Computed values

Within DFT (LDA), Pb3SO6 in Cmcm, #63 is found to have a formation energy of -1.53 eV/atom. Experimentally, Pb3SO6 (P21/m) has a formation enthalpy of -1373.1 kJ/mol (298 K).